Calculated properties

formula	symmetry	case	method	remark	result
the reaction Pt(CH3)(cod)* → Pt(cod)* + CH3* on Pt(111)	-	cod: 1,5-cyclooctadiene	RPBE//rev-vdW-DF2	this method puts whole depositions too far uphill	reaction energy relative to isolated adsorbed species, without coadsorbate interactions -1.31 eV
ScF3(100) at its fivefold site	-	ligand transfer F* + SiCl(CH3)3 → Cl* + SiF(CH3)3, which hands Cl to a top Sc atom (originally bonded to 5 F), 1.62 nm² cell	HSE06-D3(BJ)//r²SCAN+rVV10	r2SCAN+rVV10 missed its lab check on barriers; a more strongly bound state lies off this path	highest overall barrier between any state and a later state, with the desorption step counted 0.93 eV
single Bi adatom on clean TiC(100)	-	unreacted with the surface	PBEsol	the same calculation in r2SCAN+rVV10 missed its lab check	binding energy relative to the free atom (positive = bound) 2.65 eV
reactant complex of the gas-phase ligand exchange Ni(CH2CHCH2)Cp + In(CH3)3 → Ni(CH3)Cp + In(CH2CHCH2)(CH3)2	-	singlet	ωB97M-V//ωB97X-D3(BJ)	not checked against measurements	relative enthalpy ΔH at 298 K (isolated reactants taken as zero) -32.8 kJ mol⁻¹
Si on Hf's site near the interface of Hf0.5Zr0.5O2/SiO2 on Si(001)	-	0.8 Å into the amorphous SiO2 from interface 2, the first interface of SiO2 with Hf0.5Zr0.5O2, at a site bonded to 5 O, Fermi level at the VBM of Si, against Si and hcp Hf	HISS	one site in one model; a hybrid's energy for a metal is a doubtful reference; not checked against measurements	ΔHf (q = -1) 5.32 eV; ΔHf (q = -2) 6.42 eV
cubic ZrC	Fm-3m, cubic	vacancy-assisted zinc migration, on Zr's site, paired with a vacancy of Zr	optB86b-vdW on r²SCAN geometries	the same calculation in r2SCAN missed its lab check; a lower path may be missing	diffusion activation energy at constant vacancy concentration 1.47 eV
SiFI3 adsorbed at the Si-terminated ZrSi2(021) surface, indexed with c < a < b	-	-	rev-vdW-DF2	this method missed its lab check; some starts fell apart, so it may be short-lived	ΔE_ads (negative for stable adsorption) -0.83 eV; energy of formation from HF(g), SiH4(g), HI(g) and H2(g) -3.99 eV
AlP (F-43m) with C on 3.12% of the Al sites (7.6×10²⁰ cm⁻³)	-	periodic array of neutral dopants, at the undoped r2SCAN lattice, no spin-orbit coupling	TASK on r²SCAN geometries	not checked against measurements	zone-folding-corrected conduction-band group velocity relative to the undoped band's, at the Fermi level that one electron per dopant would give 0.80; unfolded conduction band (CB) weight at the Fermi level for an electron density equal to the dopant density 66 %; C character of the CB (at EF for 1 e⁻ per dopant) 10 %; wavefunction weight of the undoped conduction band on the replaced atom, at the nominal Fermi level for one electron per impurity atom 1.5 %
solid AlCe(OtBu)7	-	molecular crystal, space group R3, 1 formula unit per primitive cell	PBE0-D4//rev-vdW-DF2	the same calculation in rev-vdW-DF2 missed its lab check on differences between like compounds; melting and decomposition are ignored; this method overstates metal-organics' vapor pressures, on average over tenfold	common logarithm of the equilibrium vapor pressure in Pa at 25 °C -2.9; common logarithm of the equilibrium vapor pressure in Pa at 175 °C 4.1; common logarithm of the equilibrium vapor pressure in Pa at 225 °C 5.5; common logarithm of the equilibrium vapor pressure in Pa at 275 °C 6.7; sublimation temperature at 1 Torr vapor pressure 392 K
luzonite Ga3AlAs4	P-43m	Ba on Ga's site, an ordered alloy	r²SCAN with HSE06 band edges	this method missed its lab check	trap level Et − Ev (+1/0) 0.24 eV; trap depth Ec − Et (+1/0) 1.44 eV; trap level Et − Ev (0/−1) 0.74 eV; trap depth Ec − Et (0/−1) 0.93 eV
non-crystalline Al2O3 layer over a non-crystalline InGa3Zn2O8 underlayer	-	added Sn atom (bonded to 5 O at 1.95 to 2.18 Å; 0.1 Å into the amorphous Al2O3 from the interface) at Sn on Ga's site with added H (charge +2; 0.6 Å into the amorphous InGa3Zn2O8 from the interface) in a stack	PBEsol ΔSCF on HSE06 geometries	atoms' shifts narrowly missed their lab check; one small model of the interface; includes a wider rearrangement of the stack; an unsure alignment	core-level Sn 3d5/2 binding energy (on a scale that puts the mean O 1s line of the amorphous Al2O3 at 531 eV, calibrated to one measured line of each element) 487.13 eV
amorphous In-Ga-Zn oxide (In:Ga:Zn = 1:3:6)	-	O atom (bonded to 1 Ga and 3 Zn; 3.96 Å from the defect) at interstitial H (charge -1; as H on metal; nearest metals Zn at 1.6 Å, Zn at 1.8 Å, Zn at 2.6 Å, Ga at 2.9 Å and Ga at 3.4 Å)	r2SCAN	such values missed their lab check; a learned potential made the glass; usually not the lowest form at this charge; includes a lasting rearrangement of the glass	¹⁷O C_Q -2.84 MHz; quadrupole asymmetry parameter η 0.87
O/Ru(0001) at θ = 1/4 ML, hcp hollow sites, (2×2)	-	band of the skeletal bend at C bonded to three C and Pt (mixed with the skeletal bend at Pt bonded to seven C and two Ru; skeletal bend at CH bonded to two C and Pt; the lower in wavenumber of 2 such; one mode per cell) at the reacting site after the step Pt(MeCp)Me3 → Pt(MeCp)Me2* + Me*, 1.0 nm² cell	PBEsol	not checked against measurements; the product may have lower forms	IR intensity per cell with the field normal to the surface 0.6 km/mol
bare (100) face of TiN	-	Al atom (in C2H6Al; bonded to 2 C, and to N and Ti of the surface) of the adsorbed product of the step AlMe3 → AlMe2* + Me*, coverage 0.86 per nm²	PBEsol ΔSCF on r²SCAN+rVV10 geometries	its lab check passed, but had no case like this; the program warned about the relaxation's electronic state; its calibration, in a metal, may not carry over; the product may have lower forms	Al 2p3/2 core-level binding energy relative to EF (calibrated against one experimental peak) 72.58 eV
amorphous InGaZnO4 with a surface OH density of 6.9 nm⁻²	-	band of the O-H stretch of OH bonded to Ga (one mode per cell) at the reacting site before the step O-Si(SiCl3)Cl2* + H2O → O-Si(SiCl3)Cl(OH)* + HCl (earlier: Si2Cl6 binds at O-H and loses Cl as HCl; SiCl3 = trichlorosilyl), 1.2 nm² cell	r²SCAN+rVV10	one small patch, and a learned potential made the glass	mean bond distance of the stretching bonds 0.963 Å; Cartesian harmonic force constant k coupling the two atoms along their bond 49.6 eV/Å²
gaseous ZrHF	-	name: fluorohydridozirconium	binary-encounter-Bethe (BEB) theory on G0W0 levels//ωB97X-D3(BJ)	not checked against measurements	total electron impact ionisation cross-section at 8 eV 0.235 Å²; total electron impact ionisation cross-section at 10 eV 0.871 Å²; total electron impact ionisation cross-section at 12 eV 1.68 Å²; total electron impact ionisation cross-section at 15 eV 2.77 Å²; total electron impact ionisation cross-section at 20 eV 4.39 Å²; total electron impact ionisation cross-section at 30 eV 6.12 Å²
TaI5 adsorbed on the Si-terminated (10-12) face of TaSi2 after preadsorption of 3.9 N(CH3)2 species per nm²	-	1.53 nm² cell	RPBE//rev-vdW-DF2	a rough estimate, and no saddle	energy cost of forcing the molecule through the layer, with respect to the gas 4.42 eV
amorphous Ta2O5 with 4.7 OH per nm²	-	reaction O-TiCl3* + H2O → O-TiCl2(OH)* + HCl (co-reactant's ligand exchange; following O-H* + TiCl4 → O-TiCl3* + HCl; the grafted Ti is bonded to two O and one OH of the surface), 1.27 nm² cell	transition-state theory on rev-vdW-DF2//r²SCAN+rVV10	r2SCAN+rVV10 missed its lab check on barriers; a higher saddle may lie on the way; one patch of a glass that a learned potential made; the barrier may be largely the molecule's release from another site; the products lie above the transition state	log10 of the rate constant (s⁻¹) for reaction from the adsorbed state at 300 °C 4.6; log10 of the rate constant (s⁻¹) for reaction from the adsorbed state at 400 °C 5.8
β-Ga2O3(010) covered by 2.9 terminal F and 8.7 bridging F atoms per nm²	-	etch step *GaF2 + *O + HF(g) + H2O(g) → *GaF2-F + *O-H + H2O(g) (HF splitting its H-F bond over GaF2 and O, with H2O as the proton's relay), at a site with one Ga that starts bonded to F at 1.75, F at 1.99, O at 1.87, O at 1.87 and O at 2.05 Å, 1.37 nm² cell	r²SCAN+rVV10	the surface is metastable, as it has a lower form	ZPE correction to Ea (adsorbed state → TS) -0.04 eV; zero-point vibrational energy (ZPVE) contribution to the transition state energy relative to isolated reactants 0.14 eV; ZPE correction to the coadsorption energy of both molecules before reaction 0.18 eV; change in zero-point energy from isolated reactants to isolated products 0.12 eV
tetragonal HfSiO4	I4_1/amd, tetragonal	silicon-site sodium	DD-RSH-CAM	-	trap level Et − Ev (+1/0) 2.78 eV; trap depth Ec − Et (+1/0) 6.11 eV; trap level Et − Ev (0/−2) 3.68 eV; trap depth Ec − Et (0/−2) 5.22 eV; trap level Et − Ev (−2/−3) 3.68 eV; trap depth Ec − Et (−2/−3) 5.21 eV
the aqueous cleavage of the Si-O bond of Si-OH at a corner of the cage Si4O6, whose other corners bear H (a cluster model of SiO2) by HF	-	3 further explicit waters, etchant at 1 mol/L, associative path	ωB97M-V/SMD//B3LYP-D4	this method missed its lab check	ΔE‡_elec(gas) contribution to ΔG‡ (25 °C) -12.0 kJ mol⁻¹; continuum solvation term of the activation Gibbs energy ΔG‡ at 25 °C -1.2 kJ mol⁻¹; ZPE contribution to ΔG‡ at 25 °C 5.2 kJ mol⁻¹; thermal enthalpy part of the Gibbs energy barrier at 25 °C -0.2 kJ mol⁻¹; entropic barrier −TΔS‡ at 25 °C 53.0 kJ mol⁻¹
wurtzite AlN	P63mc	Ca on Al's site next to Sc on Al's site, charge 0, spin 1/2, about C1 symmetry, nucleus: Al with 4 N at 1.85 to 1.93 Å, 1.93 Å from the atom with the most spin	DD-PBE0 on HSE06 geometries	the isotropic part lacks core polarization	isotropic hyperfine parameter a for ²⁷Al -20.7 MHz; axial part b of the aluminum-27 hyperfine interaction (A∥ = A_iso + 2b) 0.93 MHz
N_2O≡Si• dangling bond with added Cl, near the Si2N2O/Si(001) interface	-	3.5 Å into the amorphous Si2N2O from interface 1	r2SCAN	one site in one model; shallow levels aren't counted; a lower structure may be missing	q for all EF within the Si band gap 0.00 e
amorphous Ta50Si20N30 with one added Ta atom	-	relaxed from the largest voids, mean over sites	RPBE on r²SCAN geometries	not checked against measurements; a learned potential made the glass; an estimate, as the glass settled further at some sites	solution energy relative to bulk Ta 0.20 eV
gas-phase oxidative addition Ru(PhEt) + CH4 → RuH(PhEt)(CH3)	-	PhEt: ethylbenzene	ωB97X-D3(BJ) (ωB97X-V for some structures)	-	reaction entropy change ΔS at 298 K and a pressure of 1 bar -152.3 J/(mol K); ΔZPVE from reactants to products 3.1 kJ mol⁻¹
rutile GeO2	P4_2/mnm, tetragonal	germanium-site iron, charge -1, spin 5/2, about D2h symmetry, nucleus: Ge with 6 O at 1.85 to 1.93 Å, 3.42 Å from the atom with the most spin, mean of 4 alike	r²SCAN on HSE06 geometries	the isotropic part lacks core polarization	⁷³Ge Fermi contact hyperfine interaction -0.98 MHz; b(⁷³Ge) (hyperfine tensor with A∥ = a + 2b) -0.09 MHz
Mg-doped wurtzite ZnS with Mg on 8.33% of cation sites	-	stress-free, one quasi-random Zn44Mg4S48 cell, uniform polarization reversal through the layered hexagonal structure	r2SCAN	not checked against measurements	ferroelectric switching energy barrier 323.3 meV per formula unit; end-point energy difference of the switching path (final minus initial) at fixed dopant arrangement 0.0 meV per formula unit
a-SiO2 with 4.1 OH/nm²	-	etch step (*O)2Si(OH)2 + HF(g) + H2O(g) → (*O)SiF(OH)2 + *OH + H2O(g) (HF breaking the Si-O back bond, with H2O as the proton's relay), at a site where one Si atom starts bonded to O at 1.60, O at 1.63, O at 1.64, O at 1.64 Å, 1.45 nm² cell	r²SCAN+rVV10	one patch of a glass that a learned potential made; one site of one small amorphous model; the surface is metastable, as it has a lower form	ΔZPE of activation from the adsorbed state 0.04 eV; ZPE correction to ETS (referenced to separated reactants) 0.21 eV; ZPE correction to the coadsorption energy of the two reactant molecules before reaction 0.17 eV; change in zero-point energy from the separated reactants to the separated products 0.07 eV
cubic Y2O3	-	yttrium-site tin, charge -2, spin 1/2, on the Y site with 6 O at a mean 2.28 Å, about C3 symmetry, nucleus: O with 4 Y at 2.25 to 2.32 Å, 5.57 Å from the atom with the most spin, mean of 3 alike	r²SCAN on HSE06 geometries	this charge is never the stable one; in a test radical the isotropic part was over 25% off the all-electron value	Fermi contact hyperfine coupling a_iso of ¹⁷O -2.42 MHz; electron–nuclear dipolar coupling constant T for ¹⁷O (A∥ = A_iso + 2T) -0.47 MHz
AlN (space group P63mc) doped with 3.0×10²¹ cm⁻³ Se (6.25% of the N sublattice)	-	periodic array of neutral dopants, at the undoped r2SCAN lattice, no spin-orbit coupling	r2SCAN	not checked against measurements; the structure may be peculiar to so small a cell	net magnetisation per impurity atom 1 Bohr magnetons; Se magnetic moment 0.00 Bohr magnetons; spin magnetic moment on the atoms coordinating Se 0.23 Bohr magnetons
In2O3 (amorphous)	-	In atom (with a share of the trapped electrons; neighbours O at 2.14, 2.20, 2.20, 2.28 and 2.30 Å; nearest metal In at 3.14 Å; 2.22 Å from the defect) at an O vacancy (charge 0; the missing O was bonded to 4 In; nearest metals In at 2.0 Å, In at 2.2 Å, In at 2.5 Å, In at 2.5 Å and In at 3.4 Å)	HSE06 ΔSCF on r²SCAN geometries	not checked against measurements; a learned potential made the glass; it may ionize in a larger cell	In 3d core-level binding energy shift relative to the In average in the defect-free film -0.58 eV
second transition state in the aqueous cleavage of the Si-H bond of Si(SiH3)(OH)2-H (a cluster model of silicon) by HF2⁻ with NH4⁺	-	3 further explicit waters, etchant at 1 mol/L, its parts already together, associative path; at this point: Si-H breaks and 2 H transfers	ωB97M-V/SMD//B3LYP-D4	-	bond order (Wiberg) of the Si–H linkage to the departing fragment 0.35; IAO atomic charge at the Si centre 1.44 e; IAO partial charge of the leaving hydrogen atom -0.29 e